According to r²SCAN, CaAu₆In (No. 38) has an absolute value of eQV_zz/h at the indium nucleus of 129 MHz and a highest-frequency In NQR line of 20.4 MHz.

At the r²SCAN + SOC level, GaZrF5 (P21/c) shows a spin-orbit-induced spin splitting in the valence band of 0.00 meV, a valence-band spin-splitting strength α_v of 0.00 eV Å, a conduction-band spin splitting of 0.00 meV and a coefficient α of the linear-in-k spin splitting in the conduction band of 0.00 eV Å.

According to r²SCAN+U, CaAcCr2O8 (I-4m2) has a magnetic moment of 0.00 μB/atom.

At the r²SCAN level, Ti5As2S (Pbam) shows an ε_2^inter(3 eV) of 11 and an ε_2^inter(5 eV) of 8.5.

According to r²SCAN+rVV10, C8H6AgN3O2 (P21/c) has a m_dh* of 7.9 m_e, a N_v at 300 K of 5.5e+20 cm^-3 and a VB1–VB2 splitting of 0.00 eV.

According to r²SCAN+U, AcMnGeO₅ (No. 15) has an effective mass of electrons of 1.60 m_e.

At the r²SCAN level, BaMg₂Sn₂ (No. 139) shows a ΔH_f of -0.58 eV atom⁻¹.

At the r²SCAN level, Mg5In4Ga (P4/mmm) shows a ΔH_f of -0.13 eV atom⁻¹.

At the r²SCAN level, CrPt₉Ga₂ (No. 123) shows a Fermi-level density of states g(E_F) in the presence of SOC of 0.90 per eV per atom.

At the r²SCAN+U+rVV10 level, Na2NiBr4 (Cmmm) shows an effective mass of electrons of 4.30 m_e.

At the r²SCAN level, Ag₃Al₄ (No. 44) shows a ratio of absorption cross-section to particle volume for a small sphere suspended in water at wavelengths of 400 to 700 nm of 9.1 μm²/μm³ and a ratio of absorption cross-section to particle volume for a small sphere suspended in water at wavelengths of 700 to 1350 nm of 1.8 μm²/μm³.

According to r²SCAN, Zr4Rh12P (Im-3m) has an ε_2^inter(3 eV) of 28 and an ε_2^inter(5 eV) of 9.3.

According to r²SCAN, Cu₆Zn₂Al (No. 12) has a 450 nm reflectance of 56 %, a 550 nm reflectance of 58 %, a 633 nm reflectance of 81 % and a 650 nm reflectance of 83 %.

According to r²SCAN+rVV10, Bi₂Te₂Cl (No. 12) has a ΔH_f of -0.43 eV atom⁻¹.

According to r²SCAN, V5W2Al (I4/mmm) has an ε_2^inter(0.5 eV) of 64, an ε_2^inter(0.75 eV) of 58, an ε_2^inter(1 eV) of 62, an ε_2^inter(1.25 eV) of 43, an ε_2^inter(1.5 eV) of 33 and an ε_2^inter(2 eV) of 21.

According to r²SCAN, Tl₂Cu₂ZrSe₄ (No. 12) has an atomic volume of 23.6 Å³ per atom.

According to r²SCAN+rVV10, C₈H₁₂O₂S (No. 4) has a mean C Bader volume of 9.5 Å³, a mean H Bader volume of 6.4 Å³, a mean O Bader volume of 18.8 Å³ and a mean S Bader volume of 6.9 Å³.

At the r²SCAN level, Y₂CrIr₃ (No. 166) shows a ħω_p of 2.44 eV, a Fermi velocity v_F (rms) of 2.55 ×10⁵ m/s, a ρ_0 × λ of 23.5 ×10⁻¹⁶ Ω m², a min. plasma freq. of 2.36 eV, a largest principal plasma frequency of 2.58 eV and a resistivity scaling figure of merit ρλ for the best axis of 21.8 ×10⁻¹⁶ Ω m².

At the r²SCAN + SOC level, NaTl₂AgI₄ (No. 10) shows a spin-orbit-induced spin splitting in the valence band of 0.00 meV, a valence-band spin-splitting strength α_v of 0.00 eV Å, a conduction-band spin splitting of 0.00 meV and a coefficient α of the linear-in-k spin splitting in the conduction band of 0.00 eV Å.

According to r²SCAN, CuAuZn6 (P-1) has a ratio of absorption cross-section to particle volume for a small sphere suspended in water at wavelengths of 400 to 700 nm of 11 μm²/μm³ and a ratio of absorption cross-section to particle volume for a small sphere suspended in water at wavelengths of 700 to 1350 nm of 3.5 μm²/μm³.

According to r²SCAN+rVV10, RbZnIF₂ (No. 63) has a formation energy relative to the convex hull of 82 meV/atom, a cohesion energy of 3.35 eV atom⁻¹, a crystal density of 4.05 g/cm³ and a formation energy with SOC of -2.194 eV atom⁻¹.

According to r²SCAN+rVV10, C₉H₁₂Cl₂CuN₄ (No. 2) has a nearest-neighbour N–H distance of 1.03 Å, a nearest-neighbour C–H distance of 1.08 Å, a nearest-neighbour C–N distance of 1.33 Å, a nearest-neighbour Cu–N distance of 1.94 Å, a nearest-neighbour H–Cl distance of 2.15 Å and a nearest-neighbour Cu–Cl distance of 2.21 Å.

According to r²SCAN, ErVO₄ (No. 141) has a nearest-neighbour V–O distance of 1.71 Å and a nearest-neighbour Er–O distance of 2.27 Å.

At the r²SCAN level, La3Mg (I4/mmm) shows a magnesium electric field gradient (V_zz) of 0.09 ×10²¹ V/m², a (V_xx − V_yy)/V_zz at the Mg site of 0.00, an absolute value of eQV_zz/h at the magnesium nucleus of 0.423 MHz and a highest-frequency Mg NQR line of 0.127 MHz.

At the HSE06 level, RbCuF5 (P4/mmm) shows a calculated lowest direct bandgap of 2.56 eV.

According to r²SCAN, Co₂Pt₂GeSi (No. 99) has an ε′(633 nm) of 7.8 and an imaginary part of the dielectric function at 633 nm of 19.

According to r²SCAN, YRuIr (No. 74) has a single-crystal elastic constant C11 of 273 GPa, a single-crystal elastic constant C12 of 133 GPa, a single-crystal elastic constant C13 of 189 GPa, a single-crystal elastic constant C22 of 306 GPa, a single-crystal elastic constant C23 of 137 GPa and a single-crystal elastic constant C33 of 253 GPa.

According to r²SCAN+U, La4Ti5Si4O22 (C2/m) has a number of electrons in occupied 3p states per Si atom of 0.9, an occupied Si 3p band center relative to the valence band maximum of -7.60 eV, a number of electrons in occupied 2p states per O atom of 5.0 and an occupied O 2p band center relative to the valence band maximum of -5.58 eV.

At the r²SCAN level, cubic pyrochlore Cd₂Re₂O₇ shows a bulk-to-shear modulus ratio of 1.99, a longitudinal wave velocity of 5.82 km/s, a transverse acoustic velocity of 3.19 km/s, a mean sound velocity v_m of 3.56 km/s, a Θ_D of 461 K and a κ_L,min of 1.3 W/m·K. When it is measured, the Debye temperature is 458 K.

At the r²SCAN level, HfNi₉Si₂ (No. 123) shows an atomic volume of 11.1 Å³ per atom.

At the r²SCAN level, Sc₂InS (No. 166) shows a ρλ product along the least favorable axis of 23.5 ×10⁻¹⁶ Ω m².

According to r²SCAN, TiTaMn₄ (No. 216) has a ⟨q_Bader⟩(Ti) of 1.32 e, a ⟨q_Bader⟩(Ta) of 0.58 e and a ⟨q_Bader⟩(Mn) of -0.48 e.